Calculated properties

- Cu2Sb-type MnAlGe, uniaxial [100] strain of +1%: HSE DOS near E_F (about ±0.2 eV) 0.258 states/eV per atom, spin polarisation of the electronic states near the Fermi level -10.60 %, largest atomic spin magnetic moment 3.865 μ_B [lab value: unstrained MnAlGe (Cu2Sb type, P4/nmm): ordered moment 1.7 μB (for Mn, M(I) site)]
- Ga2 Te5 (space group C2/m, monoclinic): GGA-PBEsol DOS near E_F (about ±0.2 eV) 0.440 states/eV per atom
- Ge1 Ni1 Si1 Zr2 (space group C2/m, monoclinic), biaxial ε_∥ = -1.2%, (001) plane: HISS DOS near E_F (about ±0.2 eV) 0.394 states/eV per atom
- Cl1 Er1 La2 O4 (space group P4/mmm, tetragonal): HSE (remark: not the ground state; doubtful: the run may have ended in a false, metastable or unconverged electronic or spin state) DOS near E_F (about ±0.2 eV) 0.509 states/eV per atom, spin polarisation of the electronic states near the Fermi level -100 %
- Nb2 Ni1 Si4 Ti1 (space group Pm, monoclinic), in the unit cell of TiW2NiSi4: HSE DOS near E_F (about ±0.2 eV) 0.252 states/eV per atom
- Li7 Rh1 (space group Fm-3m, cubic), shear strain of +1.12% between the [001] and [110] directions: SCAN+rVV10 DOS near E_F (about ±0.2 eV) 0.377 states/eV per atom, E_strained − E_unstrained 0.983 meV per atom, σ_shear 0.276 GPa
- Mo2 Se6 V1 (space group P-31m, trigonal): rVV10 DOS near E_F (about ±0.2 eV) 0.403 states/eV per atom
- Cd1 Se3 Sn2 (space group Immm, orthorhombic): LDA DOS near E_F (about ±0.2 eV) 0.099 states/eV per atom
- Fe5 Ni2 Pd1 Pt2 (space group P4/mmm, tetragonal): MS-B86bl DOS near E_F (about ±0.2 eV) 0.621 states/eV per atom, spin polarisation of the electronic states near the Fermi level -48.52 %, largest atomic spin magnetic moment 3.001 μ_B
- In3 S4 (space group Cmmm, orthorhombic), uniaxial [010] strain of -3%: GGA-PBEsol DOS near E_F (about ±0.2 eV) 0.137 states/eV per atom, stress along the uniaxial loading direction (positive for tension) -3.732 GPa
- Ir3Co2 (space group Cmmm): GGA-PBEsol DOS near E_F (about ±0.2 eV) 1.159 states/eV per atom, spin polarisation of the electronic states near the Fermi level -2.29 %, Hill-averaged shear modulus G_H 165.0 GPa, VRH Young's modulus 420.8 GPa, largest atomic spin magnetic moment 1.543 μ_B, Poisson's ratio (Voigt–Reuss–Hill average) 0.275
- Ta4Pd3Au (space group Pm), -0.5% biaxial strain in the (100) plane: HSE DOS near E_F (about ±0.2 eV) 0.547 states/eV per atom
- Ag4 Al3 Ca2 Mg1 (space group P-4m2, tetragonal): PBEsol+D3(BJ) DOS near E_F (about ±0.2 eV) 0.465 states/eV per atom
- In1 Ni2 Sn1 (space group Ama2, orthorhombic), P = 4 GPa: r²SCAN DOS near E_F (about ±0.2 eV) 0.452 states/eV per atom
- Mo2 Si1 (space group I4/mcm, tetragonal): LDA DOS near E_F (about ±0.2 eV) 0.762 states/eV per atom
- La3 N2 Pb1 (space group I4/mmm, tetragonal): HSE DOS near E_F (about ±0.2 eV) 0.347 states/eV per atom